Computed values

Q: What does DFT (r2SCAN) give for the complex formed by a fluorine atom occupying an oxygen lattice site and an aluminum vacancy in rhombohedral lanthanum aluminate in R$\bar{3}$c (charge -2, atom: F with 1 Al at 1.87 Å and 4 La at 2.53 to 2.78 Å, part of the defect)?
A: The ground-state Bader charge of F is -0.86 e.

Task: estimate the r2SCAN on r2SCAN+rVV10 geometries result for an F atom (bonded to Si of the surface; F-surface Si 1.61 Å) of reacted XeF2 (split into Xe (with no bond to the surface) and 2 × F (on Si)) on Cl-capped Si(111) with Cl bonded 1:1 to the top-layer Si atoms (surface concentration Γ = 0.87 nm⁻²) (remark: other products may be lower).
Answer: ground-state Bader charge of F -0.85 e, Bader charge on F in the core-hole state, including the charge of the hole -0.06 e and extra electrons in the adsorbate's Bader volumes with the core hole relative to the ground state (overestimate of charge transfer) 0.20

Task: estimate the r2SCAN on r2SCAN+rVV10 geometries result for an F atom (bonded to 2 Ga of the surface; one of 3 alike) of reacted NF3 (split into NO (with O from the slab, with no bond to the surface) and 3 × F (on Ga)) on clean β-Ga$_2$O$_3$(010) surface (surface concentration Γ = 0.73 nm⁻²) (remark: the surface is metastable, as it has a lower form; other products may be lower).
Answer: ground-state Bader charge of F -0.76 e, Bader charge on F in the core-hole state, including the charge of the hole -0.02 e, extra electrons in the adsorbate's Bader volumes with the core hole relative to the ground state (overestimate of charge transfer) 0.23 and range of initial-state F 1s core-level shifts among like atoms (max − min) 0.24 eV

Q: What does r2SCAN on r2SCAN+rVV10 geometries give for an F atom (bonded to C, and to Ti of the surface) of intact adsorbed CH3F on clean TiN(100) (surface concentration Γ = 0.86 nm⁻²)?
A: The ground-state Bader charge of F is -0.69 e, the Bader charge on F in the core-hole state, including the charge of the hole is -0.05 e and the extra electrons in the adsorbate's Bader volumes with the core hole relative to the ground state (overestimate of charge transfer) is 0.66.